At the DFT (LDA) level, Ti-substituted Hf0.5Zr0.5O2 (monoclinic, P21/c) with a Ti cation fraction of 6.25% (epitaxial constraint: polar phase (001), biaxial strain +1%, orientation of lowest energy for this phase, 1 SQS, Hf15Zr15Ti2O64) (remark: not checked against measurements) shows an energy referenced to the polar Pca21 film of -47.3 meV per formula unit.

According to LAK on r2SCAN geometries, a Zn atom (bonded to 5 O; 3.86 Å from the defect) at an O vacancy holding one H (charge -1; as H on metal; the missing O was bonded to 1 In, 1 Ga and 2 Zn; nearest metals Zn at 2.0 Å, Ga at 2.0 Å, In at 2.1 Å, Zn at 2.3 Å and Zn at 3.4 Å) in a-In–Ga–Zn–O with cation ratio In:Ga:Zn = 1:1:2 (remark: such values missed their lab check; a learned potential made the glass; it may ionize in a larger cell; metals trap two of the electrons, and in HSE06 such forms are almost never as stable as charge +1; the sign means little, as η is near 1) has a ⁶⁷Zn quadrupole coupling constant (C_Q) of 22.7 MHz.

According to r2SCAN-D4//ωB97X-D3(BJ), gaseous Fe(CO)3(CNMe)⁺ (doublet, cation of: tricarbonyl(methyl isocyanide)iron) (remark: a ground state's spin is unsure) has a ΔE_el(doublet → quartet) of 0.50 eV.

At the r2SCAN on r2SCAN+rVV10 geometries level, a C atom (in C7H15N2, which has no bond to the surface; bonded to 3 H and C; one of 2 alike) of reacted N,N'-dimethyl-2,4-pentanediimine (enamine) (turned into C7H15N2 (with H from the slab, with no bond to the surface)) on OH-terminated α-cristobalite SiO2(101) bearing 4.9 single Si–OH groups per square nanometer (0.61 nm⁻² coverage) (remark: other products may be lower) shows a ground-state q_Bader(C) of 0.04 e, a final-state Bader charge of C, including the core-hole charge of -1.12 e, a gain in QTAIM electron population of the adsorbate due to the core hole (exaggerates the charge transfer) of 0.06 and an initial-state C 1s CLS range over like atoms (max − min) of 0.11 eV.

According to r2SCAN+rVV10 with HSE06 band edges, interstitial H in 2H-WS2 (P63/mmc) (remark: not checked against measurements) has a q_max (stable charge states) of 1 e and a lower end of the stable charge-state range of -1 e.

At the ωB97X-D3(BJ) level, TaBr5 + Si2H6 → Ta(SiH3)Br4 + SiH3Br (silylation, gas phase) shows a length of the newly formed Ta–Si bond in the first product of 2.60 Å, a Mayer bond order of the first product's new tantalum–silicon bond of 0.97, a Hirshfeld charge of Ta in the first product of 0.41 e, a d(Si–Br) of the new bond in the second product of 2.21 Å, a MBO(Si–Br) for the new bond in the second product of 1.13 and a Hirshfeld charge on Si in the second product of 0.31 e.

At the transition-state theory on optB88-vdW//r2SCAN+rVV10 level, (1,3-cyclohexadiene)(p-cymene)ruthenium adsorbed on a full inhibitor layer of acetic acid (bound by AcOH + NH2* → C2H3O2* + NH3; 4.3 per nm²), less one molecule per cell, on amorphous Si3N4 with surface densities of 4.3 NH2 and 4.3 NH per nm² (supercell area 1.16 nm², p_gas = 10 Pa) (remark: not checked against measurements; one patch of a glass that a learned potential made; the slab has a lower form; with estimated vibrations) shows a lg θ_eq for molecular adsorption at 250 °C, with no reactions considered of -3.1.

According to one-shot HSE06 on r2SCAN+rVV10 orbitals and geometries, a free-standing (110) film of 8 cation layers cut from polar orthorhombic (Pca21) HfO2 (polar axis c, with 1 × (O replaced by 2 F) on each face per 36 Å² cell) (remark: not checked against measurements; the k-mesh can miss a band edge) has a two-surface average ionization energy (IE) of 8.91 eV, a mean of the top- and bottom-surface EAs of 2.89 eV and a theoretical band gap (counting any surface states) of 6.02 eV.

At the r2SCAN+rVV10 level, an antiparallel bilayer of HfS2 sliding from AbC AcB to AbC BaC stacking (sites lettered from the bottom, anions in capitals) shows a lattice constant set equal to that of the freestanding monolayer of 3.627 Å.

According to DD-PBE0 + transition-state theory with r2SCAN prefactors, H_i in amorphous InGaZnO4 with a low mass density of 5.24 g/cm³ (N = 168 atoms, sample 8) (remark: a learned potential made the glass; the activation energy is too high, to judge by measurements) has an Arrhenius activation energy of the defect diffusivity (q = +1, 100–400 °C) of 1.54 eV and an Arrhenius pre-exponential of the diffusivity as log10(D_0 in cm²/s), q = +1, T = 100–400 °C of -2.0.

According to rev-vdW-DF2, SiO(ads) on Ru(0001) has a change in zero-point vibrational energy (ZPVE) upon adsorption of 0.05 eV, a Bader net charge Q_ads of -0.05 e, a ΔΦ (after minus before adsorption) at one adsorbate per 1.02 nm² of 0.06 eV and a maximum harmonic vibrational wavenumber of the adsorbate of 861 cm-1.

According to ωB97M-V//PBE0-D3(BJ), the gas-phase reaction AsH2(vinyl) → AsH3 + C2H2 (remark: not checked against measurements) has a one-step enthalpic barrier at 298 K of 364.9 kJ mol⁻¹, a ΔG‡ (298 K, 1 bar), one step of 366 kJ mol⁻¹, a ΔG‡ (500 K, 1 bar), one step of 366 kJ mol⁻¹ and a ΔG‡ (700 K, 1 bar), one step of 366 kJ mol⁻¹.

At the PBEsol (partly with r2SCAN force constants) + T-matrix and Boltzmann transport level, As on In's site in bixbyite In2O3 (Ia-3) (S6-symmetric In site, charge +2, no free-carrier scattering, 1e20 defects/cm³) (remark: the same calculation in r2SCAN missed its lab check on dopants that give free carriers; the defect's scattering is probably a little low) shows an average phonon-defect scattering rate at 0.5 THz of 0.015 ns⁻¹, an average phonon-defect scattering rate at 1 THz of 0.24 ns⁻¹, an average phonon-defect scattering rate at 1.5 THz of 1.3 ns⁻¹, an average phonon-defect scattering rate at 2 THz of 4.4 ns⁻¹, an average phonon-defect scattering rate at 3 THz of 42 ns⁻¹ and an average phonon-defect scattering rate at 4 THz of 79 ns⁻¹.

At the binary-encounter-Bethe (BEB) theory on Hartree-Fock orbitals with an ωB97M-V threshold level, gaseous Mo(NMe2)4 (name: tetrakis(dimethylamido)molybdenum) (remark: not checked against measurements; its ionization threshold is unsure; Hartree-Fock's electronic state may differ from DFT's) shows a peak value of the total electron ionisation cross-section Q_ion of 37.5 Å² and an electron energy at the peak of the ionisation cross section of 75 eV.

According to hybrid DFT (HSE06), the point defect B_i in 2H-MoS2 (P63/mmc, No. 194) (remark: a lower state may be missing; a further charge may be stable; this method missed its lab check) has a lower end of the stable charge-state range of -1 e.

According to r2SCAN + SOC, orthorhombic Y3Ge4 (Cmcm, No. 63) (r2SCAN-relaxed structure, a < b < c) has a ballistic conductance per unit area across the (111) plane of 0.279 ×10¹⁵ S/m².